Simulation summary

| Compound | Space group | Method | σ_abs/V for a small spherical nanoparticle in water at λ = 400–700 nm [μm²/μm³] | σ_abs/V for a small spherical nanoparticle in water at λ = 700–1350 nm [μm²/μm³] |
|---|---|---|---|---|
| Nb2WCr | P4/mmm | r2SCAN meta-GGA | 11 | 4.3 |
| Sc5MgSe8 | F-43m, #216 | r2SCAN+rVV10 | 2.5 | 1.3 |
| RuLaCa2Ba | P4/mmm, #123 | r2SCAN meta-GGA | 30 | 7.7 |
| L10 ZnPd | - | r2SCAN meta-GGA | 25 | 5.0 |
| Au4Ag3Cu | I4/mmm, #139 | r2SCAN meta-GGA | 33 | 0.92 |
| AuY2Sb4 | P-4m2, #115 | r2SCAN+rVV10 | 17 | 6.3 |
| FeY2 | I4/mmm, #139 | r2SCAN+rVV10 | 22 | 5.6 |
| Sn2PdLa | Cmcm, #63 | r2SCAN meta-GGA | 17 | 6.6 |